DFT results

Nb3P2 (space group Pnma, No. 62) was studied in r2SCAN, where its CIE L* equals 78, its colour parameter a* equals 1, its CIELAB b* equals 2 and its metric chroma C*_ab equals 2.
Within r2SCAN, CaAl5 (space group P6/mmm) is found to have a CIE L* of 88, a colour parameter a* of -1, a CIELAB b* of -2 and a metric chroma C*_ab of 3.
Al2MgLa8 (space group Immm, No. 71) was studied in r2SCAN, where its CIE L* equals 86, its colour parameter a* equals -1, its CIELAB b* equals 2 and its metric chroma C*_ab equals 2.
Within r2SCAN, Ir2Rh3Y2B4 (space group Fmmm, No. 69) is found to have a CIE L* of 77, a colour parameter a* of -2, a CIELAB b* of 10 and a metric chroma C*_ab of 10.